First-principles data

TiSnO4 [Cmmm], 3 + 3 superlattice
functional: DFT-PBEsol
mean distance from Sn to its 6 nearest neighbours: 2.064 Å